DFT results

intermetallic Ag3In4Sn (P3m1), neutral N interstitial, 32-atom cell, chemical potentials of the pure elements
functional: BLYP
remark: doubtful: it includes the strain energy of another functional's geometry
formation enthalpy: 1.7 eV

Ge4Si11C (Cm), neutral C-on-Si antisite (site 11 of 11), 32-atom cell, from the pure elements
functional: DFT-PBEsol
formation enthalpy: 1.2 eV

Rb2TcCl6 (rubidium hexachlorotechnetate(IV)) (Fm-3m), neutral Rb vacancy, 36-atom cell, chemical potentials of the pure elements
functional: DFT-PBEsol
formation enthalpy: 3.8 eV

Mg2Sc2Pd (I4/mmm), neutral Sc-on-Pd antisite, 25-atom cell, from the pure elements
functional: DFT (r2SCAN)
formation enthalpy: 2.6 eV

intermetallic ScFe4Ga (F-43m), neutral Sc vacancy, 24-atom cell, chemical potentials of the pure elements
functional: r2SCAN+rVV10
remark: doubtful: it includes the strain energy of another functional's geometry
formation enthalpy: 3.5 eV

intermetallic RhPtAl2 (Cmmm), neutral Al vacancy, 32-atom cell, chemical potentials of the pure elements
functional: DFT-PBEsol
formation enthalpy: 1.9 eV

intermetallic Fe2RhPd (P4/mmm), neutral Pd-on-Fe antisite, 32-atom cell, chemical potentials of the pure elements
functional: r2SCAN+rVV10
remark: doubtful: it includes the strain energy of another functional's geometry
formation enthalpy: 0.1 eV

ordered In0.25Ga0.75P0.75As0.25 (Amm2), neutral P-on-In antisite, 32-atom cell, chemical potentials of the pure elements
functional: AM05
remark: doubtful: it includes the strain energy of another functional's geometry
formation enthalpy: 2.2 eV

Hf2ZrVSe8 (hafnium zirconium vanadium selenide) (P2/m), neutral Hf vacancy (site 2 of 2), 24-atom cell, chemical potentials of the pure elements
functional: rVV10
remark: doubtful: this method may have relaxed the cell to another structure than the given one
formation enthalpy: 6.4 eV

GdCo2Si2 (gadolinium cobalt silicide) (I4/mmm), neutral Co vacancy, 40-atom cell, chemical potentials of the pure elements
functional: DFT-PBEsol
formation enthalpy: 2.0 eV

Cs3Ag3P2 (cesium silver phosphide) (R-3m), neutral H interstitial, 32-atom cell, chemical potentials of the pure elements
functional: DFT-PBEsol
remark: doubtful
formation enthalpy: 0.9 eV

intermetallic YRhBi2 (P4/nmm), neutral Y vacancy, 32-atom cell, chemical potentials of the pure elements
functional: hybrid DFT (HSE06)
remark: doubtful: it includes the strain energy of another functional's geometry
formation enthalpy: 3.1 eV

CaMnGe2O7 (C2), neutral Ar interstitial, 33-atom cell, chemical potentials of the pure elements
functional: r2SCAN+rVV10
remark: doubtful: the cell, or its vacuum, may be too small for this result
formation enthalpy: 4.4 eV

LuH2Br, neutral H vacancy (10-fold site) in a sheet, 32-atom cell, chemical potentials of the pure elements
functional: r2SCAN+rVV10
formation enthalpy: 1.2 eV

In3Al3P2As4 (C222), neutral Al vacancy (next to 4 As), 24-atom cell, from the pure elements
functional: PET-OMAD-S+D3(BJ) (machine-learned potential)
formation enthalpy: 3.5 eV

ordered W0.25Mo0.75S0.5Se1.5 (Pm), neutral S vacancy (next to 1 Mo and 2 W), 24-atom cell, chemical potentials of the pure elements
functional: hybrid DFT (HSE06)
remark: doubtful: it includes the strain energy of another functional's geometry
formation enthalpy: 3.6 eV

InAl3B2P6 (P1), neutral B-on-P antisite (site 6 of 6), 24-atom cell, from the pure elements
functional: hybrid DFT (HSE06)
remark: doubtful: it includes the strain energy of another functional's geometry
formation enthalpy: 2.6 eV

Ta2WCN2 (P3m1), neutral Ta-on-W antisite, 24-atom cell, from the pure elements
functional: r2SCAN+rVV10
formation enthalpy: -1.0 eV

intermetallic Pt9In2Bi (P4/mmm), neutral Pt vacancy (site 2 of 4), 24-atom cell, chemical potentials of the pure elements
functional: DFT (r2SCAN)
formation enthalpy: 0.8 eV

MoIrCo2 (P4/mmm), neutral Ir-on-Mo antisite, 32-atom cell, from the pure elements
functional: DFT-PBEsol
formation enthalpy: 1.0 eV

BaLaAuTe3 (barium lanthanum gold telluride) (Cmcm), neutral La-on-Au antisite, 36-atom cell, chemical potentials of the pure elements
functional: PBEsol+D3
remark: doubtful: it includes the strain energy of another functional's geometry
formation enthalpy: 0.0 eV

ordered RbMg0.5Cd0.5F3 (P4/mmm), neutral Rb vacancy, 40-atom cell, chemical potentials of the pure elements
functional: hybrid DFT (HSE06)
remark: doubtful: it includes the strain energy of another functional's geometry
formation enthalpy: 7.2 eV

Ti4InSbN2 (P-6m2), neutral In-on-Sb antisite, 32-atom cell, chemical potentials of the pure elements
functional: DFT (r2SCAN)
formation enthalpy: -0.1 eV

intermetallic PdAu14In (Amm2), neutral Au vacancy (site 1 of 7), 32-atom cell, chemical potentials of the pure elements
functional: DFT-PBEsol
formation enthalpy: 0.5 eV

YRuIrSi2 (yttrium ruthenium iridium silicide) (I-4m2), neutral Ru vacancy, 25-atom cell, chemical potentials of the pure elements
functional: hybrid DFT (HSE06)
remark: doubtful: it includes the strain energy of another functional's geometry
formation enthalpy: 2.8 eV

PdAgF4 (palladium silver fluoride) (P21/c), neutral Pd-on-Ag antisite, 24-atom cell, chemical potentials of the pure elements
functional: DFT-PBEsol
formation enthalpy: 0.8 eV

Pt3NiCuAl7 (Amm2), neutral Al vacancy (site 3 of 5), 24-atom cell, from the pure elements
functional: DFT (r2SCAN)
formation enthalpy: 3.3 eV

HgZn2S2Te (P3m1), neutral S-on-Te antisite, 24-atom cell, from the pure elements
functional: r2SCAN+D3(BJ)-ATM
formation enthalpy: -1.0 eV

ordered In1.5Ga1.5S4 (Imm2), neutral In vacancy (4-fold site), 28-atom cell, chemical potentials of the pure elements
functional: DFT-PBEsol
formation enthalpy: -0.3 eV

intermetallic PdAu2In (I-4m2), neutral In vacancy, 32-atom cell, chemical potentials of the pure elements
functional: DFT-PBEsol
formation enthalpy: 1.6 eV

Tl2ZrS3 (thallium zirconium sulfide) (P21/m), neutral Zr vacancy, 24-atom cell, chemical potentials of the pure elements
functional: DFT (r2SCAN)
remark: doubtful: it includes the strain energy of another functional's geometry
formation enthalpy: 8.0 eV

VCo5Zn2 (I4/mmm), neutral Zn vacancy, 32-atom cell, from the pure elements
functional: DFT (r2SCAN)
remark: doubtful
formation enthalpy: -1.4 eV